DFT results

Crystal & Symmetry & Case & Functional & Remark & Result \\
\hline
In3Pd12Sn & P4/mmm & substitutional Zn on the In site (site 1 of 2), 1-in-6 replacement & r2SCAN+SOC & - & DOS within ~0.4 eV of E_F 0.688 states/eV per atom \\
ordered Hf0.5Ti1.5NbN3 & P4/mmm & substitutional Na on the Hf site, 1-in-4 replacement & r2SCAN & - & DOS within ~0.4 eV of E_F 0.384 states/eV per atom \\
body-centered cubic Au & - & substitutional Ni, 3.12% Ni substitution & r2SCAN & - & DOS within ~0.4 eV of E_F 0.328 states/eV per atom \\
PdTe & R3m & substitutional Bi on the Te site, 6.67% Bi substitution & HSE06 & - & DOS within ~0.4 eV of E_F 0.336 states/eV per atom \\
NbRu3Si2 & P4/mmm & Ta substituting for Nb, 1 in 4 & r2SCAN+D3(BJ) & - & DOS within ~0.4 eV of E_F 0.478 states/eV per atom \\
BaNiPb6PtSr & Amm2 & - & HSE06 & - & DOS within ~0.4 eV of E_F 0.369 states/eV per atom; enthalpy of mixing ΔH_mix from the Amm2 end members BaSrPt2Pb6 and BaSrNi2Pb6 0.368 meV atom⁻¹ \\
Al6CoRh2Ru3 & Cmmm & - & HSE06 & - & DOS within ~0.4 eV of E_F 0.276 states/eV per atom \\
MoRu2Si3Zr3 & Cm & substitutional Hf on the Zr site (site 1 of 2), 1-in-9 replacement & HSE06 & - & DOS within ~0.4 eV of E_F 0.226 states/eV per atom \\
PdSr4Zn3 & Pmm2 & substitutional Ga on the Zn site (site 3 of 3), 1-in-12 replacement & HSE06 & - & DOS within ~0.4 eV of E_F 0.577 states/eV per atom \\
Y3RhPd2InSn2 & Cm & - & HSE06 & - & DOS within ~0.4 eV of E_F 0.406 states/eV per atom \\
FeSn2 & Fmmm & substitutional Y on the Sn site (site 1 of 2), 1-in-24 replacement & r2SCAN+rVV10 & - & DOS within ~0.4 eV of E_F 0.459 states/eV per atom; electron spin polarization in an energy window around E_F -0.02 %; net magnetic moment of the simulation cell (spin only) 0.764 μB; maximum local spin moment 2.601 μB \\
Mg4Pd3 & R-3 & - & vdW-DF3-opt1 & doubtful & DOS within ~0.4 eV of E_F 0.389 states/eV per atom \\